First-principles data

Q: What does r²SCAN ΔSCF on r²SCAN+rVV10 geometries give for a surface Hf atom (bonded to 5 O, and to 2 Cl of the adsorbate; 0.8 Å below the adsorbate-free surface's top heavy atom) beside intact adsorbed TaCl5 on bare monoclinic-phase HfO<sub>2</sub> (001) substrate (coverage 0.95 per nm²) (remark: its lab check passed, but had no case like this; the surface is metastable, as it has a lower form; its calibration, in a metal, may not carry over; at best metastable, as a reacted form is lower; less sure for a transition metal in a compound)?
A: The Hf 4f7/2 binding energy (referenced to the vacuum level of the adsorbate-free surface, calibrated to one measured line) is 22.33 eV.